r2SCAN+rVV10 gives a full inhibitor layer of (3-aminopropyl)triethoxysilane (bound by APTES + H* → SiC7H18NO2* + C2H6O) on amorphous Al2O3 with 7.2 OH per nm² (1.11 nm² cell, 0.9 molecules per nm²) (remark: one more molecule would fit; one patch of a glass that a learned potential made; the slab has a lower form) an average N-Al bond length to the surface of 2.04 Å, an average Si-O bond length to the surface of 1.59 Å, an average Bader charge on each molecule's largest adsorbed fragment of 0.85 e and a change in the surface-normal dipole moment per cell compared with the uninhibited surface, positive if its positive end is on the vacuum side of 0.37 e Å.